Simulation summary

Ag3CsPr2Te5 (space group No. 63) by r²SCAN+rVV10 (remark: 4f moments left out) → magnetic moment per atom 0.0 Bohr magnetons per atom
KO3Ru (space group No. 148) by DFT (PBE) → magnetic moment per atom 0.0 Bohr magnetons per atom
O3W (space group No. 99) by HSE06 hybrid DFT → calculated Eg (direct) 2.94 eV; vs measured: O3W (P21/c): smallest direct gap = 3.5 eV (direct optical gap, photoelectrochemical)
Ba2BeH6 (space group No. 225) by r²SCANh → calculated bandgap 3.3 eV